First-principles data

the gas-phase ligand exchange Al(CH3CH(CH3)O)(CH3)2 + In(CH3)3 → Al(CH3)3 + In(CH3CH(CH3)O)(CH3)2 was studied in collision-limit rate theory on ωB97M-V//ωB97X-D3(BJ) (remark: not checked against measurements; no saddle was found, and the real rate may be far lower), where its upper-bound log₁₀[k_∞(100 °C)/(cm³ molec⁻¹ s⁻¹)] equals -21.1, its upper-bound log₁₀[k_∞(200 °C)/(cm³ molec⁻¹ s⁻¹)] equals -18.8, its upper-bound log₁₀[k_∞(300 °C)/(cm³ molec⁻¹ s⁻¹)] equals -17.3 and its upper-bound log₁₀[k_∞(400 °C)/(cm³ molec⁻¹ s⁻¹)] equals -16.2.

Within RPBE, N at the coincidence boundary between Cu (111) and Mo (110) (one solute atom per 1.11 nm², with Mo strained 0.3% and -1.7% to fit a 10:8 surface-cell match at 5.3° rotation) (remark: the same calculation in r2SCAN missed its lab check; an idealized interface, with no sites tried inside the Mo; the conductor would break within itself first) is found to have a solute-induced change in the work of separation per solute atom in the Rice-Wang model, solute on the Mo side after fracture (negative = embrittling) of -1.12 eV.

Within r²SCAN+rVV10, the reaction CH3(g) + H* → CH4(g) (abstraction by a radical) at a surface In atom on H-terminated InN(0001) (three-quarters of the surface atoms H-terminated, A = 1.30 nm² per cell) (remark: not checked against measurements; its electronic state is in doubt) is found to have a reaction energy ΔE, separated reactants → separated products of -2.15 eV, a reaction energy excluding product desorption (separated reactants to adsorbed products) of -2.47 eV and a desorption energy of the gaseous product of 0.32 eV.

Within HSE06 on r²SCAN+rVV10 geometries, the antipolar Pbca phase of HfO2 with Gd substituted on 6.25% of the cation sites and 1.56% of the O sites vacant for charge compensation (lattice-matched to the polar phase's (001) plane under +1% biaxial strain, own minimum-energy orientation, cation disorder from a single Hf30Gd2O63 SQS) (remark: not checked against measurements; 4f levels left out) is found to have a theoretical electronic band gap (counting any defect levels) of 5.55 eV.

Within r²SCAN+rVV10, a bilayer of GaSe-type In2SSe (S-In-In-Se from the bottom) on InSe with its upper layer shifted 1/6 of the cell's long diagonal from AbbA AccA stacking (sites lettered from the bottom, anions in capitals, strained to a common lattice, AbbA BaaB is at 1/3) (remark: not checked against measurements) is found to have an energy relative to AbbA BaaB stacking of 56.42 meV per unit cell, a van der Waals gap (distance between facing atomic planes) of 3.500 Å and a change in electrostatic potential from the bottom vacuum to the top vacuum of 167.9 mV.

A Cl atom (bonded to W) of intact adsorbed WCl6 on hydroxyl-covered monoclinic HfO2(-111) with OH densities of 2.3 nm⁻² (terminal) and 2.3 nm⁻² (bridging) (0.76 nm⁻² coverage) was studied in HSE06 ΔSCF on r²SCAN+rVV10 geometries (remark: not checked against measurements; at best metastable, as a reacted form is lower; a bond of the surface opens; less sure, as electrons probably drifted into a level that the hole pulls down), where its E_B(Cl 2p3/2) − E_B(Cl 2p3/2, Cl bonded to W in WCl6 gas) equals -2.01 eV.

Within LAK on r²SCAN geometries, an O atom (bonded to 3 In and 1 Ga; to 2 In and 1 Ga without the defect; 3.31 Å from the defect) at an O vacancy holding one H (charge -1; as H on metal; the missing O was bonded to 2 In and 1 Ga; nearest metals In at 1.9 Å, In at 2.0 Å, Ga at 2.8 Å, In at 3.4 Å and In at 3.4 Å) in indium gallium oxide (amorphous, 2 In per 1 Ga) (remark: such values missed their lab check; a learned potential made the glass; it may ionize in a larger cell; metals trap two of the electrons, and in HSE06 such forms are almost never as stable as charge +1; includes a lasting rearrangement of the glass) is found to have a ¹⁷O C_Q of -4.23 MHz.

The band of the Al-O stretch of OH bonded to two Al and Ru (one mode per cell) at the reacting site after the step Ru(chd)(CO)3 → Ru(chd)(CO)2* + CO (chd = 1,3-cyclohexadiene) on hydroxylated (0001) surface of α-Al2O3 at a bridging OH coverage of 15.3 nm⁻² (simulation cell of 1.4 nm²) was studied in PBEsol (remark: not checked against measurements; the product may have lower forms; less sure, as it couples to atoms that were held), where its IR intensity per cell with the field normal to the surface equals 4.1 km/mol.